{"formula": "Hf₂N", "sg": "P3̄m1", "xc": "PBEsol", "electronic density of states near the Fermi level (within about 0.2 eV) [states/eV per atom]": 0.815, "mean magnitude of the group velocity on the Fermi surface [10⁵ m/s]": 3.006, "intraband plasma frequency ω_p (isotropic average) [eV]": 4.214, "free-carrier plasma energy in the ab plane [eV]": 4.020, "ħω_p,c [eV]": 4.578, "(ρλ)_avg over directions [10⁻¹⁶ Ω m²]": 10.26}